DFT results

Crystal; System; Method; Remark; log10 k_fwd (s⁻¹) at 200 °C; log10 k_fwd (s⁻¹) at 300 °C; log10 k_fwd (s⁻¹) at 400 °C
*MoO₂Br₂ → *MoOBr₂ + *O on NH*-precovered Mo(110), 7.1 NH* nm⁻²; in-plane cell area 1.12 nm²; harmonic transition-state theory on optB88-vdW//rev-vdW-DF2; "the same calculation in rev-vdW-DF2 missed its lab check on clean surfaces' barriers; the layer rearranges into a higher form than its reference, and a lower one may exist; the layer has a lower arrangement that the search missed; the search may have missed a lower arrangement of the layer; may be too fast, as any rise to the separated fragments isn't counted"; 8.0; 8.8; 9.4